SrMg2P2O8 [#147] / r²SCAN+rVV10 / volume 14.2 Å³ per atom
MgAl2Se4 [R-3m], sheet, 2 layers / HLE17 / orientationally averaged effective hole mass (harmonic average) 0.757 mₑ
GaAl2N3 [#129], oxygen at the nitrogen position (next to 5 Al and 1 Ga), 1 in 24 / r²SCAN / ΔE_sub -1.04 eV
CeNi2Si2 [#139], neutral cerium-on-nickel antisite defect, 25-atom cell / HSE / density of electronic states g(E) within roughly 0.4 eV on either side of the Fermi level 0.529 states/eV per atom